First-principles data

Co3 Ni3 W2 (No. 38) / PET-OMat-S (machine-learned potential) / compression modulus: 256 GPa
zinc-blende AgI, I4̄m2 starting geometry / PBE+D3(BJ) / static dielectric constant κ: 6.9 [experiment: static permittivity 10 (sphalerite)]
Mo1 S3 Se1 W1 (No. 156), sheared by +6.75% between the [11̄00] and [112̄0] axes / GW (G₀W₀@LDA) (remark: doubtful) / computed smallest direct gap: 2.033 eV
Pt2 Ru3 (No. 139), fixed Pt₂Ni₃ cell / DFT-r2SCAN / DOS within ~0.2 eV of EF: 0.997 states/eV per atom
Mg4 O7 Zn3 (No. 12), C2/m configuration, 52% heteroatomic pairs / MACE-MPA-0 (machine-learned potential) / formation enthalpy: -2.24 eV/atom
Pt1 S4 Ti1 (No. 10) / revTPSS (remark: doubtful: the gap is so narrow that the bands may be inverted) / CBM effective mass: 0.42 m_e
In2 S2 Te1 (No. 109) / TPSS / formation enthalpy: -0.48 eV/atom
Mo1 S8 V1 W2 (No. 156), fixed TaW₂MoS₈ cell / DFT-PBE / DOS within ~0.4 eV of EF: 0.139 states/eV per atom / spin polarization ratio near the Fermi energy: -28.27 % / largest atomic spin magnetic moment: 1.021 μB
2H-WTe₂, (0001) biaxial strain, ε = +0.8% / rev-vdW-DF2 / strain along the (0001) plane normal: -0.414 %
Cs2 Se3 Si1 (No. 12), sheared by +3.6% between the [001] and [010] axes / PBE+D3(BJ) / CBM effective mass: 1.20 m_e
ordered W₀.₅Mo₀.₅Se₂ (No. 187) / rev-vdW-DF2 / volume per atom: 20.6 Å³ per atom
α-Si₃N₄ (No. 159) / DFT-PBEsol / static dielectric constant κ: 8.3 [experiment: static permittivity 7.68 (α, CVD, at 35 GHz, density 3.15 g/cm3)]
La1 Pt2 Sn1 (No. 123) / PET-MAD-S 1.6 (machine-learned potential) / formation enthalpy: -0.76 eV/atom
Hf1 Mg1 O3 (No. 12) / MACE-MPA-0 (machine-learned potential) / wavenumber of the lowest-lying optical phonon at the Brillouin zone centre (negative if imaginary): 68.52 cm^-1
ordered AuAl₁.₂₅Ga₀.₇₅ (No. 111), P4̄2m configuration, 42% heteroatomic pairs / SCAN / DOS within ~0.4 eV of EF: 0.327 states/eV per atom
B1 Ga1 N1 P1 (No. 187), P = 1 GPa / PBE+D3(BJ) / a-axis length: 3.196 angstrom / unit-cell parameter c: 6.721 angstrom / crystallographic density Dx: 3.506 g/cm3 / nearest-neighbor distance averaged over all atoms: 1.845 angstrom
WPBr (P-6m2) / PBE+D3(BJ) / volume per atom: 17.8 Å³ per atom
Ge1 N8 Si2 Sn3 (No. 6) / DFT-PBEsol / volume per atom: 13.5 Å³ per atom
Al2 Ga1 In1 N4 (No. 187), P = 2 GPa / PBE+D3(BJ)-ATM / volume per atom: 11.5 Å³ per atom
Ag1 Li2 Sn1 (No. 225) / DFT (LDA) / DOS within ~0.2 eV of EF: 0.265 states/eV per atom / mean carrier speed at the Fermi energy: 11.32 10⁵ m/s / arithmetic mean of the Voigt and Reuss shear moduli: 29.25 GPa / isotropic Young's modulus in the Voigt–Reuss–Hill (VRH) scheme: 75.88 GPa / second-order elastic constant C11: 75.61 GPa / second-order elastic constant C12: 55.76 GPa
Ag1 Li1 O3 Si1 (No. 25) / DFT-r2SCAN (remark: doubtful: it includes the strain energy of another functional's geometry) / formation enthalpy: -2.01 eV/atom
Al2 C4 W3 Zr3 (No. 164) / PET-OMat-S (machine-learned potential) / volume per atom: 14.0 Å³ per atom
Ti2SiGe (Pmmm) / PET-OMAD-S (machine-learned potential) / compression modulus: 128 GPa
Ba2 Cd1 Mn1 O4 (No. 123), (001) biaxial strain, ε = +1.2% / DFT-PBEsol / volume per atom: 17.2 Å³ per atom